Calculated properties

[LDA] Al4Si4Te3Se [Pm]: hole effective mass mh* harmonically averaged over directions = 0.348 m_e